Computed values

Calculations on the (101) surface of KFe2As2 in I4/mmm, no. 139 (3.6 Å thick) with GGA-PBEsol yield a density of states within about 0.2 eV of the Fermi level of 0.627 states/eV per atom, a spin polarisation near the Fermi level of -72.45 % and a largest spin moment on one atom of 2.112 μB.
Calculations on the (100) surface of RuCoGeSi in P21, no. 4 (9.3 Å thick) with r²SCAN (remark: doubtful: it includes the strain energy of another functional's geometry) yield a surface energy of 1.9 J/m².
Calculations on P_Si (next to 3 C) in Si3C in R-3m, no. 166 (16.7% P substitution) with SCAN yield a density of states within about 0.4 eV of the Fermi level of 0.179 states/eV per atom.
Calculations on Bi_Te in a sheet of MoSTe (1 of 12 replaced) with DFT-LDA (remark: doubtful) yield a work function of 5.8 eV.
With PET-OMat-S (machine-learned potential), we obtain for Sb substituting for As in lautite (CuAsS) in Pnma (1 in 8) a substitution energy of 0.1 eV.
Calculations on CuPt-ordered InGaAs2 in R3m, no. 160 with r2SCAN+D4 (remark: doubtful: it includes the strain energy of another functional's geometry) yield a formation energy of -0.4 eV per atom.
With DFT-LDA, we obtain for a (11-20)-oriented film of BAlN2 (thickness t ≈ 9 Å (ordered-cell indices)) an electron affinity of 2.7 eV.
Calculations on the (001) surface of barium hydride (BaH2) in Pnma, no. 62 (11.6 Å thick) with GGA-PBE yield an ionization energy of 3.7 eV.